First-principles data

r²SCAN+rVV10 gives the reaction SnH4(g) + H* → SnH3* + H2(g) (exchange with a surface group; the molecule's Sn atom gives one of its own H atoms to the leaving group, and takes the surface's) at a surface Si atom on Si(110) surface with H termination (1.25 nm² cell) a d(Sn-Si) of the new bond, product of 2.59 Å and a d(Sn-H) of the new bond, product of 1.72 Å.